compound  case  functional  remark  result
oxygen interstitial near the heterointerface of an amorphous HfO2 film on amorphous InGa3Zn2O8  0.1 Å into the amorphous HfO2 from interface 2, bonded to 1 In + 2 O at charge +2, bonded to 2 Ga + 1 In + 1 Zn at charge -2  HISS  one site in one model; the defect moves or rebonds away from this site; its depth differs with its charge; the same calculation in HSE06 missed its lab check  transition level above valence band of amorphous InGa3Zn2O8 (+1/0) 1.65 eV
zinc on the aluminum site near the interface of a-Al2O3 on a-InGa3Zn2O8  1.5 Å into the amorphous Al2O3 from interface 1, at a site bonded to 4 O  TASK  one site in one model; one charge is only metastable; the glass itself may hold the carrier; the same calculation in HSE06 missed its lab check  transition level above valence band of amorphous InGa3Zn2O8 (0/-1) -0.15 eV